DFT results

Mg1 O1 Pb3 (space group No. 221) by MACE-MPA-0 (machine-learned potential) => G_VRH 11.12 GPa, polycrystalline Young's modulus (Hill) 31.30 GPa, elastic stiffness c11 91.88 GPa, elastic stiffness c12 38.08 GPa, elastic stiffness c44 5.56 GPa, Voigt-Reuss-Hill Poisson ratio ν_VRH 0.407